Calculated properties

amorphous 4:1:1 indium-gallium-zinc oxide, O atom (bonded to 2 In and 1 Ga; 2.79 Å from the defect) at an O vacancy holding one H (charge +1; as H on metal; the missing O was bonded to 3 In and 1 Ga; nearest metals In at 2.2 Å, In at 2.2 Å, In at 2.3 Å, Ga at 2.4 Å and In at 3.1 Å) by r²SCAN (remark: such values missed their lab check; a learned potential made the glass) -> electric quadrupole coupling constant C_Q of the O-17 nucleus 4.50 MHz, electric field gradient asymmetry parameter 0.28
amorphous Ga2O3, O atom (bonded to 3 Ga; 3.15 Å from the defect) at an O vacancy (charge +2; the missing O was bonded to 3 Ga; nearest metals Ga at 2.1 Å, Ga at 2.4 Å, Ga at 3.0 Å, Ga at 3.2 Å and Ga at 3.5 Å) by HSE06 on r²SCAN geometries (remark: such values missed their lab check; a learned potential made the glass; the structure isn't a minimum in HSE06; includes a lasting rearrangement of the glass) -> electric quadrupole coupling constant C_Q of the O-17 nucleus 5.71 MHz
amorphous In2O3, O atom (bonded to 3 In; 2.87 Å from the defect) at an O vacancy (charge 0; the missing O was bonded to 3 In; nearest metals In at 1.5 Å, In at 2.0 Å, In at 2.3 Å, In at 3.4 Å and In at 3.6 Å) by HSE06 on r²SCAN geometries (remark: such values missed their lab check; a learned potential made the glass; it may ionize in a larger cell) -> electric quadrupole coupling constant C_Q of the O-17 nucleus 5.66 MHz
amorphous gallium-zinc oxide (5:1 Ga:Zn), O atom (bonded to 3 Ga; 3.10 Å from the defect) at an O vacancy holding one H (charge -1; as H on metal; the missing O was bonded to 3 Ga; nearest metals Ga at 1.5 Å, Ga at 1.7 Å, Ga at 2.1 Å, Ga at 3.2 Å and Ga at 3.4 Å) by LAK on r²SCAN geometries (remark: such values missed their lab check; a learned potential made the glass; metals trap two of the electrons, and in HSE06 such forms are almost never as stable as charge +1) -> electric quadrupole coupling constant C_Q of the O-17 nucleus 5.62 MHz
amorphous InGaZnO4 (cooled at 3 K/ps), O atom (bonded to 2 In, 1 Ga and 1 Zn at 1.98 to 2.20 Å), defect-free, quenched sample 1 by HSE06 on r²SCAN geometries (remark: such values missed their lab check; a learned potential made the glass) -> electric quadrupole coupling constant C_Q of the O-17 nucleus 4.37 MHz
amorphous In-Ga-Zn oxide (In:Ga:Zn = 3:2:1), O atom (bonded to 2 Ga and 2 Zn; 3.66 Å from the defect) at interstitial H (charge +1; as a hydroxyl; nearest metals In at 2.4 Å, In at 2.6 Å, Ga at 2.6 Å, Ga at 2.6 Å and Zn at 2.7 Å) by LAK on r²SCAN geometries (remark: such values missed their lab check; a learned potential made the glass) -> electric quadrupole coupling constant C_Q of the O-17 nucleus -2.88 MHz
amorphous indium-zinc oxide (1:1 In:Zn), O atom (bonded to 2 In and 2 Zn; 3.30 Å from the defect) at interstitial H (charge -1; as H on metal; nearest metals In at 1.8 Å, Zn at 2.3 Å, Zn at 2.7 Å, Zn at 2.9 Å and Zn at 3.0 Å) by HSE06 on r²SCAN geometries (remark: such values missed their lab check; a learned potential made the glass; usually not the lowest form at this charge; includes a lasting rearrangement of the glass) -> electric quadrupole coupling constant C_Q of the O-17 nucleus -1.34 MHz
amorphous In-Zn oxide (In:Zn = 5:1), O atom (bonded to 3 In; 3.88 Å from the defect) at interstitial H (charge -1; as H on metal; nearest metals In at 1.9 Å, In at 1.9 Å, Zn at 2.8 Å, Zn at 2.9 Å and In at 3.1 Å) by r²SCAN (remark: such values missed their lab check; a learned potential made the glass; usually not the lowest form at this charge; includes a lasting rearrangement of the glass) -> electric quadrupole coupling constant C_Q of the O-17 nucleus 5.61 MHz, electric field gradient asymmetry parameter 0.30
amorphous indium-gallium oxide (3:1 In:Ga), O atom (bonded to 4 In; 3.64 Å from the defect) at an O vacancy (charge +2; the missing O was bonded to 4 In and 1 Ga; nearest metals Ga at 2.2 Å, In at 2.2 Å, In at 2.4 Å, In at 2.5 Å and In at 2.6 Å) by r²SCAN (remark: such values missed their lab check; a learned potential made the glass; includes a lasting rearrangement of the glass) -> electric quadrupole coupling constant C_Q of the O-17 nucleus 2.89 MHz, electric field gradient asymmetry parameter 0.60
amorphous In-Ga-Zn oxide (In:Ga:Zn = 2:2:1), O atom (bonded to 2 In and 1 Ga; 3.25 Å from the defect) at interstitial H (charge +1; as a hydroxyl; nearest metals Ga at 2.3 Å, Ga at 2.4 Å, Ga at 2.6 Å, Zn at 2.7 Å and In at 2.7 Å) by r²SCAN (remark: such values missed their lab check; a learned potential made the glass) -> electric quadrupole coupling constant C_Q of the O-17 nucleus 4.29 MHz, electric field gradient asymmetry parameter 0.30
amorphous 2:1:2 indium-gallium-zinc oxide, O atom (bonded to 1 In, 1 Ga and 2 Zn; 3.95 Å from the defect) at an O vacancy holding one H (charge -1; as H on metal; the missing O was bonded to 2 Ga and 1 Zn; nearest metals Zn at 1.7 Å, Ga at 1.8 Å, Ga at 2.6 Å, Zn at 2.9 Å and In at 3.2 Å) by LAK on r²SCAN geometries (remark: such values missed their lab check; a learned potential made the glass; it may ionize in a larger cell; metals trap two of the electrons, and in HSE06 such forms are almost never as stable as charge +1; includes a lasting rearrangement of the glass) -> electric quadrupole coupling constant C_Q of the O-17 nucleus 3.59 MHz
amorphous In-Ga-Zn oxide (In:Ga:Zn = 1:2:1), O atom (bonded to 2 In and 1 Ga at 1.90 to 2.25 Å), defect-free, quenched sample 3 by LAK on r²SCAN geometries (remark: such values missed their lab check; a learned potential made the glass) -> electric quadrupole coupling constant C_Q of the O-17 nucleus 4.51 MHz
amorphous 5:1:3 indium-gallium-zinc oxide, O atom (neighbours Zn at 1.98 Å (which has 4 O), In at 2.14 Å (5 O), In at 2.20 Å (5 O), In at 2.27 Å (6 O); 2.69 Å from the defect) at an O vacancy holding one H (charge +1; as H on metal; the missing O was bonded to 3 In and 1 Ga; nearest metals Ga at 1.8 Å, In at 2.2 Å, In at 2.3 Å, In at 2.3 Å and In at 3.4 Å) by r²SCAN (remark: such values missed their lab check; a learned potential made the glass) -> electric quadrupole coupling constant C_Q of the O-17 nucleus 2.84 MHz, electric field gradient asymmetry parameter 0.52
amorphous In-Ga oxide (In:Ga = 1:1), O atom (bonded to 3 In and 1 Ga; 3.55 Å from the defect) at interstitial H (charge +1; as a hydroxyl; nearest metals Ga at 2.4 Å, In at 2.7 Å, In at 2.8 Å, Ga at 3.1 Å and Ga at 3.3 Å) by LAK on r²SCAN geometries (remark: such values missed their lab check; a learned potential made the glass) -> electric quadrupole coupling constant C_Q of the O-17 nucleus -2.31 MHz
amorphous 4:2:3 indium-gallium-zinc oxide, O atom (bonded to 2 In and 2 Zn; 3.40 Å from the defect) at interstitial H (charge +1; as a hydroxyl; nearest metals Zn at 2.3 Å, Zn at 2.6 Å, Zn at 2.7 Å, In at 2.8 Å and In at 2.8 Å) by LAK on r²SCAN geometries (remark: such values missed their lab check; a learned potential made the glass; the sign means little, as η is near 1) -> electric quadrupole coupling constant C_Q of the O-17 nucleus 2.79 MHz
amorphous 5:1:6 indium-gallium-zinc oxide, O atom (bonded to 2 In and 2 Zn at 1.97 to 2.25 Å), defect-free, melt-quenched sample 1 by r²SCAN (remark: such values missed their lab check; a learned potential made the glass) -> electric quadrupole coupling constant C_Q of the O-17 nucleus -2.20 MHz, electric field gradient asymmetry parameter 0.66
amorphous indium-zinc oxide (1:5 In:Zn), O atom (bonded to 1 In and 3 Zn at 1.99 to 2.08 Å), defect-free, melt-quenched sample 1 by LAK on r²SCAN geometries (remark: such values missed their lab check; a learned potential made the glass) -> electric quadrupole coupling constant C_Q of the O-17 nucleus -2.53 MHz
amorphous 3:1:1 indium-gallium-zinc oxide, O atom (bonded to 3 In and 1 Zn; 3.89 Å from the defect) at interstitial H (charge +1; as a hydroxyl; nearest metals In at 2.6 Å, In at 2.7 Å, In at 2.8 Å, Ga at 2.8 Å and In at 3.0 Å) by LAK on r²SCAN geometries (remark: such values missed their lab check; a learned potential made the glass) -> electric quadrupole coupling constant C_Q of the O-17 nucleus 2.31 MHz
amorphous 3:1:2 indium-gallium-zinc oxide, O atom (bonded to 3 In at 2.11 to 2.15 Å), defect-free, melt-quenched sample 4 by LAK on r²SCAN geometries (remark: such values missed their lab check; a learned potential made the glass) -> electric quadrupole coupling constant C_Q of the O-17 nucleus 4.76 MHz
amorphous gallium-zinc oxide (1:5 Ga:Zn), O atom (bonded to 1 Ga and 2 Zn; 3.84 Å from the defect) at interstitial H (charge -1; as a hydroxyl; nearest metals Zn at 2.5 Å, Zn at 2.5 Å, Zn at 2.6 Å, Zn at 2.6 Å and Zn at 3.1 Å) by LAK on r²SCAN geometries (remark: such values missed their lab check; a learned potential made the glass; metals trap two of the electrons, and in HSE06 such forms are almost never as stable as charge +1; includes a lasting rearrangement of the glass) -> electric quadrupole coupling constant C_Q of the O-17 nucleus 5.58 MHz
amorphous 1:1:2 indium-gallium-zinc oxide, O atom (bonded to 2 In, 1 Ga and 1 Zn; 2.39 Å from the defect) at an O vacancy holding one H (charge +1; as H on metal; the missing O was bonded to 1 In, 1 Ga and 1 Zn; nearest metals Ga at 1.6 Å, In at 2.1 Å, Zn at 2.4 Å, Zn at 3.2 Å and Zn at 3.3 Å) by HSE06 on r²SCAN geometries (remark: such values missed their lab check; a learned potential made the glass) -> electric quadrupole coupling constant C_Q of the O-17 nucleus -3.59 MHz
amorphous 1:3:6 indium-gallium-zinc oxide, O atom (bonded to 1 In, 1 Ga and 2 Zn; 3.08 Å from the defect) at interstitial H (charge -1; as a hydroxyl; nearest metals Zn at 2.4 Å, Zn at 2.7 Å, In at 2.7 Å, In at 2.7 Å and In at 2.8 Å) by r²SCAN (remark: such values missed their lab check; a learned potential made the glass; metals trap two of the electrons, and in HSE06 such forms are almost never as stable as charge +1; includes a lasting rearrangement of the glass) -> electric quadrupole coupling constant C_Q of the O-17 nucleus -2.03 MHz, electric field gradient asymmetry parameter 0.48
amorphous gallium-zinc oxide (1:1 Ga:Zn), O atom (bonded to 3 Ga; 2.94 Å from the defect) at an O vacancy (charge 0; the missing O was bonded to 3 Ga; nearest metals Ga at 1.5 Å, Ga at 1.7 Å, Ga at 2.7 Å, Zn at 3.1 Å and Zn at 3.2 Å) by LAK on r²SCAN geometries (remark: such values missed their lab check; a learned potential made the glass) -> electric quadrupole coupling constant C_Q of the O-17 nucleus 3.43 MHz
amorphous 1:1:4 indium-gallium-zinc oxide, O atom (bonded to 4 Zn; 2.95 Å from the defect) at an O vacancy holding one H (charge +1; as H on metal; the missing O was bonded to 1 Ga and 3 Zn; nearest metals Ga at 1.7 Å, Zn at 1.9 Å, Zn at 2.5 Å, Zn at 2.6 Å and Zn at 3.2 Å) by r²SCAN (remark: such values missed their lab check; a learned potential made the glass; includes a lasting rearrangement of the glass) -> electric quadrupole coupling constant C_Q of the O-17 nucleus -2.37 MHz, electric field gradient asymmetry parameter 0.73
amorphous indium-gallium oxide (1:5 In:Ga), O atom (bonded to 2 Ga; to 3 Ga without the defect; 1.61 Å from the defect) at interstitial H (charge -1; as a hydroxyl; nearest metals Ga at 2.4 Å, Ga at 2.4 Å, In at 2.5 Å, In at 2.6 Å and Ga at 3.0 Å) by HSE06 on r²SCAN geometries (remark: such values missed their lab check; a learned potential made the glass; metals trap two of the electrons, and in HSE06 such forms are almost never as stable as charge +1) -> electric quadrupole coupling constant C_Q of the O-17 nucleus -4.71 MHz
amorphous indium-zinc oxide (1:3 In:Zn), O atom (bonded to 2 In and 2 Zn; 3.33 Å from the defect) at interstitial H (charge +1; as a hydroxyl; nearest metals Zn at 2.5 Å, Zn at 2.5 Å, Zn at 2.5 Å, Zn at 2.6 Å and Zn at 2.7 Å) by r²SCAN (remark: such values missed their lab check; a learned potential made the glass) -> electric quadrupole coupling constant C_Q of the O-17 nucleus 0.81 MHz, electric field gradient asymmetry parameter 0.89
amorphous In-Ga-Zn oxide (In:Ga:Zn = 2:1:1), O atom (bonded to 3 In; 1.88 Å from the defect) at interstitial H (charge -1; as a hydroxyl; nearest metals In at 2.5 Å, Zn at 2.6 Å, Ga at 2.6 Å, In at 2.6 Å and In at 3.0 Å) by HSE06 on r²SCAN geometries (remark: such values missed their lab check; a learned potential made the glass; it may ionize in a larger cell; metals trap two of the electrons, and in HSE06 such forms are almost never as stable as charge +1; includes a lasting rearrangement of the glass) -> electric quadrupole coupling constant C_Q of the O-17 nucleus 5.04 MHz
amorphous 2:3:1 indium-gallium-zinc oxide, O atom (bonded to 3 In; 3.48 Å from the defect) at interstitial H (charge -1; as H on metal; nearest metals Ga at 1.6 Å, In at 2.2 Å, Ga at 3.0 Å, Zn at 3.0 Å and Ga at 3.3 Å) by HSE06 on r²SCAN geometries (remark: such values missed their lab check; a learned potential made the glass; usually not the lowest form at this charge; includes a lasting rearrangement of the glass; the sign means little, as η is near 1) -> electric quadrupole coupling constant C_Q of the O-17 nucleus 4.43 MHz